Calculated properties

- LaY4Al intermetallic in P4/mmm: r2SCAN volume per atom 31 Å3/atom
- HfTaCo4 intermetallic in F-43m: r2SCAN ε″ (interband, 3 eV) 22, ε″ (interband, 5 eV) 7.0
- NaHgBi intermetallic in F-43m: HSE06 calculated band gap in the presence of spin-orbit coupling 0.00 eV
- silver zinc tin chloride (Ag2ZnSnCl6) in R3: r²SCAN shifted to the HSE06 gap direct absorption onset at α = 1 μm⁻¹ 4.02 eV, calculated absorption threshold measured from the band-gap energy 0.30 eV, direct absorption onset at α = 10 μm⁻¹ 4.12 eV, direct optical absorption coefficient α at λ = 589 nm 0.00 per μm, ideal solar cell efficiency for a 0.5 μm thick absorber with direct absorption only 0.0 %
- TaV5C4 in C2/m: r2SCAN plasma frequency 2.69 eV, rms band velocity at the Fermi level 2.46 ×10⁵ m/s, resistivity–mean free path product (ρλ) 18.8 ×10⁻¹⁶ Ω m², smallest principal plasma frequency 2.17 eV, maximum plasma frequency 2.98 eV, product of bulk resistivity and mean free path (ρ_0λ) along the optimal axis 15.9 ×10⁻¹⁶ Ω m²
- NaCu3MnS4 in P-43m: r2SCAN volume per atom 19 Å3/atom
- BaRhAs2 in Fmm2: r2SCAN g(E_F) 0.55 per eV per atom
- NiHgGe2O6 in C2/c: HSE06 calculated E_g^dir 2.91 eV, calculated band gap in the presence of spin-orbit coupling 2.85 eV
- VKOF3 in C2/m: r²SCAN+U ΔE_hull 0.0 meV per atom, density 3.05 g/cm³
- lanthanum titanium germanide (LaTiGe) in I4/mmm: r2SCAN magnetic polarization J 0.33 T, spin polarisation P(E_F) 55 %
- lithium copper uranium sulfide (Li2Cu2US4) in C2/m: r2SCAN magnetization M 0.0 μ_B/atom
- AcPtSn2 in Cmcm: r2SCAN electron occupation of the 5s subshell per tin atom 1.3, Sn 5s-band center vs. E_F (occupied states) -7.87 eV, electron occupation of the 5p subshell per tin atom 2.7, Sn 5p-band center vs. E_F (occupied states) -3.24 eV
- CaY2ZrN4 in P2/m: r2SCAN ε″ (interband, 0.5 eV) 0.55, ε″ (interband, 0.75 eV) 0.41, ε″ (interband, 1 eV) 2.4, ε″ (interband, 1.25 eV) 5.6, ε″ (interband, 1.5 eV) 6.7, ε″ (interband, 2 eV) 5.7
- Sn2MnSbSe5 in Cmc21: r²SCAN+rVV10 average Bader volume of Mn 12.8 Å3, average Bader volume of Sn 24.8 Å3, average Bader volume of Sb 23.8 Å3, average Bader volume of Se 28.8 Å3
- Cs2AgMnSe4 in Fddd: r²SCAN+rVV10 NN Mn–Se separation 2.29 angstrom, NN Ag–Se separation 2.60 angstrom, NN Cs–Se separation 3.55 angstrom
- CsHBr2 in I4/mcm: r²SCAN+rVV10 m_h* (ab plane) 1.2 m_e, hole effective mass along c 15 m_e
- CaScMg6 intermetallic in P4/mmm: r2SCAN ρλ figure of merit along the worst transport axis 15.0 ×10⁻¹⁶ Ω m²
- Ti2CoNi9 intermetallic in P4/mmm: r2SCAN magnetization M 0.4 μ_B/atom
- LuIrSn in P-62m: r2SCAN bulk elastic modulus 136 GPa
- Ti2Nb3Cu2 intermetallic in C2/m: r2SCAN size of the Cu NMR quadrupolar coupling C_Q 9.61 MHz, Cu NQR frequency ν_NQR (highest line) 5.48 MHz
- Ta4GeC2N in P-6m2: r2SCAN g(E_F) 0.32 per eV per atom
- SrPdAl4 intermetallic in Cmcm: r2SCAN ρλ figure of merit along the worst transport axis 30.1 ×10⁻¹⁶ Ω m²
- calcium gold phosphide (CaAu2P) in Cm: r2SCAN small-sphere absorption in water over the 400–700 nm range 6.3 μm²/μm³, small-sphere absorption in water over the 700–1350 nm range 8.9 μm²/μm³
- Ho2CoGe2 in C2/m: r2SCAN ρλ figure of merit along the worst transport axis 70.7 ×10⁻¹⁶ Ω m²